{"formula": "NbLiO3", "sg": "C2/c, no. 15", "case": "(001) facet, 4.9 Å thin film", "xc": "r²SCAN", "⟨dNN⟩ [angstrom]": 1.853, "film thickness measured between the outermost atomic centers [angstrom]": 3.223, "minimum interatomic distance [angstrom]": 1.781}
{"formula": "Ge2Sb2Te5", "sg": "Cm", "case": "(010) surface, 6.0 Å film", "xc": "GGA-PBEsol", "⟨dNN⟩ [angstrom]": 2.736, "film thickness measured between the outermost atomic centers [angstrom]": 3.604, "minimum interatomic distance [angstrom]": 2.681}